According to r²SCAN+rVV10, initially bare InP(110), after adsorbing 12.2 F per nm² (1.47 nm² cell) (remark: a rebuilt layer, which a real surface needn't reach; from a provisional projection) has a baseline mean ICOHP per surviving In–P back bond, prior to modification, surface In that goes on to bond 2 added F of -4.53 eV and a ⟨ICOHP⟩ of intact In–P backbonds, after modification, surface In with 2 added F of -4.62 eV.